Computed values

r2SCAN run on LaYO4 (space group Cm) finished: shear modulus G = 57 GPa, Young's modulus of elasticity = 152 GPa
r2SCAN run on CuBTeSe (space group Cc) finished: electronic contribution to the dielectric constant from r2SCAN = 10.15
Boltzmann equation in r²SCAN, with B's mass set to 92.9 run on behierite (TaBO4), temperature: 300, mass of: B, mass: 92.9 finished: orientation-averaged phonon thermal conductivity at 300 K from the Boltzmann transport equation using r²SCAN and a modified mass for one element = 37.72 W/m·K, largest eigenvalue of κ_lat (r2SCAN, phonon BTE, T = 300 K, one element's mass altered) = 40.24 W/m·K, lattice thermal conductivity along the least conductive direction at 300 K (BTE, r2SCAN, one element's atomic mass modified) = 36.46 W/m·K, r2SCAN-BTE phonon thermal conductivity anisotropy factor (highest/lowest direction) at 300 K after changing the atomic mass of one element = 1.10, mean phonon thermal conductivity of the isotopically pure crystal at 300 K from the Boltzmann transport equation in r2SCAN, with the mass of one element altered = 39.51 W/m·K, average frequency-normalised phonon broadening at 300 K from Boltzmann transport in r2SCAN with a modified mass for one element = 0.75 %
r2SCAN run on ordered InSb0.75P0.25 (space group Pmm2) (remark: without scattering by electrons) finished: lattice thermal conductivity along the a axis at 300 K from the Boltzmann transport equation with r2SCAN = 11.23 W/m·K, component of the lattice thermal conductivity tensor along b at 300 K (DFT-r2SCAN, BTE) = 10.48 W/m·K, r2SCAN BTE lattice thermal conductivity along c at 300 K = 9.52 W/m·K, r2SCAN-BTE orientationally averaged lattice thermal conductivity at 300 K in the isotopically pure limit = 10.45 W/m·K, lattice thermal conductivity along the most conductive direction at 300 K (BTE, r2SCAN) = 11.23 W/m·K
r²SCAN+rVV10 run on InPt7Sb2 (space group I4/mmm) finished: intermediate-to-maximum principal plasma frequency ratio = 0.85, solar absorptance α_s (flat surface) = 36 %, light transmittance τ_v of a layer of thickness 10 nm under daylight illumination = 21 %, −ε′/ε″ (633 nm) = 0.36, reflectivity R(λ = 633 nm) = 66 %, polarization contrast in reflectance at 633 nm = 11 points
r2SCAN run on CuCaGe (0001) surface (space group P-6m2) finished: surface energy = 1.05 J m⁻²
r²SCAN+rVV10 run on CuY2Ge4 (space group Amm2) finished: crystallographic density D_x = 6.51 g/cm³, energy above the lowest-energy combination of other phases = 20 meV atom⁻¹, E_coh per atom = 4.80 eV per atom, N(E_F) = 0.28 per eV per atom
r2SCAN run on Bi3Ba5O (space group Fmmm), temperature: 300 finished: lattice thermal conductivity along the most conductive direction at 300 K (BTE, r2SCAN) = 0.57 W/m·K, r2SCAN-BTE orientationally averaged lattice thermal conductivity at 300 K in the isotopically pure limit = 0.51 W/m·K, 4ph scattering rate Γ_4ph normalised by the total rate for heat-carrying modes at 300 K (BTE with r2SCAN force constants) = 18.6 %, phonon mean free path at 50% cumulative lattice thermal conductivity at 300 K (BTE, r2SCAN) = 9.0 nm, lattice thermal conductivity along the a axis at 300 K from the Boltzmann transport equation with r2SCAN = 0.57 W/m·K, component of the lattice thermal conductivity tensor along b at 300 K (DFT-r2SCAN, BTE) = 0.44 W/m·K
r2SCAN run on AgDyTe2 (space group P-421m) finished: K_0 = 46 GPa
Boltzmann equation in r²SCAN run on chalcopyrite AlAgSe2 finished: coherence fraction κ_C/(κ_P + κ_C) at 300 K from r2SCAN BTE calculations = 14.90 %, ratio of maximum to minimum directional lattice thermal conductivity at 300 K from the Boltzmann transport equation with the r2SCAN functional = 1.28, 300 K lattice thermal conductivity (LTC) in the lowest-κ direction from r2SCAN Boltzmann transport calculations = 0.72 W/m·K, mean relative spectral width of the phonon modes at 300 K from Boltzmann transport theory at the r²SCAN level = 4.43 %, κ_l,avg at T = 300 K (r²SCAN) = 0.852 W/m·K
r2SCAN run on ZnK2S2 (space group Ibam) finished: lattice thermal conductivity along the a axis at 300 K from the Boltzmann transport equation with r2SCAN = 1.60 W/m·K, component of the lattice thermal conductivity tensor along b at 300 K (DFT-r2SCAN, BTE) = 1.21 W/m·K, r2SCAN BTE lattice thermal conductivity along c at 300 K = 2.33 W/m·K, phonon mean free path at 50% cumulative lattice thermal conductivity at 300 K (BTE, r2SCAN) = 15.4 nm, r2SCAN-BTE orientationally averaged lattice thermal conductivity at 300 K in the isotopically pure limit = 1.72 W/m·K, 4ph scattering rate Γ_4ph normalised by the total rate for heat-carrying modes at 300 K (BTE with r2SCAN force constants) = 10.8 %
r²SCAN+rVV10 run on tetragonal InAgSe2 finished: crystallographic density D_x = 5.73 g/cm³, energy above the lowest-energy combination of other phases = -18 meV atom⁻¹, E_coh per atom = 3.30 eV per atom; vs measured: density 5.8 g/cm³ (chalcopyrite), cohesive energy 3.122 eV per atom (heat of atomization)
r2SCAN run on CuPd7 (111) surface (space group Fm-3m) finished: surface energy = 1.54 J m⁻²
HSE06 run on GaSbO4 (space group Cmmm) finished: V/N = 10.8 Å³ per atom
optB86b-vdW run on In2CaF8 (space group P21/c) finished: magnetic moment = 0.00 μB per atom
r²SCANh, of the electrons alone, at long wavelengths run on Y3In2Ga3O12 (space group Ia-3d) finished: optical anisotropy Δn = 0.000, refractive index (RI) = 1.927
r2SCAN run on OsSc4Cl4 (space group C2/c) finished: crystallographic density D_x = 4.30 g/cm³, energy above the lowest-energy combination of other phases = -79 meV atom⁻¹, E_coh per atom = 4.97 eV per atom
r2SCAN run on Pt3Hf (001) surface (space group Pmmn) finished: surface energy = 1.79 J m⁻²
PBEsol, with the gap widened to HSE06's run on Li2Tl2GeTe4 (space group Fmm2) finished: electronic part of the relative permittivity after widening the bandgap to that of HSE06 = 10.7, static relative permittivity ε_r with the bandgap opened to match HSE06 = 39.8
PBEsol run on NiCo2V (space group R-3m) finished: shear modulus G = 136 GPa, Young's modulus of elasticity = 345 GPa
r2SCAN run on Bi10Te3 (space group R-3m) finished: mean absorption cross section per unit volume of a small sphere in water at wavelengths from 400 to 700 nm = 7.2 μm² per μm³
Boltzmann equation in r²SCAN+U run on olivine FePO4 (space group Pnma) (remark: without scattering by spins) finished: lattice thermal conductivity anisotropy κ_max/κ_min at 300 K (r2SCAN+U, BTE) = 1.23, smallest principal value of the lattice thermal conductivity tensor at 300 K from the Boltzmann transport equation with r²SCAN+U = 7.62 W/m·K, average κ_lat (r2SCAN+U, 300 K) = 8.33 W/m·K
r2SCAN run on Ga5CoSc3 (122) surface (space group Amm2) finished: surface energy = 1.47 J m⁻²
r2SCAN run on CrPb3O6 (space group Cmc21) finished: magnetic moment = 0.00 μB per atom